First-principles data

tetragonal Mn1 Si2 Ti1 Y2 (#115) by r2SCAN → saturation magnetization 0.088 T, spin polarization P at the Fermi energy -69 %